Calculated properties

formula; system; theory; remark; core-level In 3d5/2 binding energy (from the vacuum level of the adsorbate-free surface, calibrated to one measured line) [eV]
hydroxylated bixbyite In2O3(111), with 3.4 bridging OH per nm²; "surface In atom (bonded to 5 O, and to O of the adsorbate; 1.7 Å below the adsorbate-free surface's top heavy atom; one of 2 alike) beside the adsorbed product of the step O-H* + MoO2Cl2 → O-MoO2Cl* + HCl, coverage 0.56 per nm²"; PBEsol ΔSCF on r²SCAN+rVV10 geometries; "its lab check passed, but had no case like this; its calibration, in a metal, may not carry over; the product may have lower forms"; 448.49
InGaZnO₄ (amorphous, 6.9 surface OH per nm²); "surface In atom (bonded to 4 O; 4.3 Å below the adsorbate-free surface's top heavy atom) beside the adsorbed product of the step O-H* + O-GaMe2* → (O)2GaMe* + CH4 (earlier: GaMe3 binds at O-H and loses Me as CH4), coverage 0.86 per nm²"; HSE06 ΔSCF on r²SCAN+rVV10 geometries; "its lab check passed, but had no case like this; one small patch, and a learned potential made the glass; the surface is metastable, as it has a lower form; its calibration, in a metal, may not carry over; the product may have lower forms"; 449.40
bare InP(110); "surface In atom (bonded to 3 P, and to N of the adsorbate; 0.1 Å below the adsorbate-free surface's top heavy atom) beside the adsorbed product of the step SiMe3(NMe2) → SiMe3* + NMe2*, coverage 0.68 per nm²"; PBEsol ΔSCF on r²SCAN+rVV10 geometries; "its lab check passed, but had no case like this; its calibration, in a metal, may not carry over; the product may have lower forms"; 448.74
amorphous SiO₂ with a surface Si-CH₃ density of 4.1 nm⁻²; "In atom (in C2H6In; bonded to 2 C, and to O of the surface) of reacted InMe3 (split into C2H6In (on O) and CH3 (on Si)), coverage 0.69 per nm²"; HSE06 ΔSCF on r²SCAN+rVV10 geometries; "its lab check passed, but had no case like this; one small patch, and a learned potential made the glass; its calibration, in a metal, may not carry over; other products may be lower"; 450.58